DFT results

Ta$_{3}$Hf$_{2}$N$_{5}$ (#166) by MACE-MPA-0 (machine-learned potential) -> elastic constant C44 126.5 GPa, Poisson's ratio (Hill average) 0.390, longitudinal speed of sound in a polycrystal 5.396 km/s, transverse speed of sound in a polycrystal 2.290 km/s, elastic Debye temperature 344.6 K
W$_{3}$VCN$_{3}$ (#156) by PET-MAD-S 1.6 (machine-learned potential) -> elastic constant C44 132.0 GPa, Poisson's ratio (Hill average) 0.279, longitudinal speed of sound in a polycrystal 6.215 km/s, transverse speed of sound in a polycrystal 3.440 km/s, elastic Debye temperature 531.5 K